{"compound": "Nb₄ZnGe", "space_group": "P4/mcc, no. 124", "method": "r2SCAN meta-GGA", "resistivity–mean free path product along the worst axis [×10⁻¹⁶ Ω m²]": 20.2}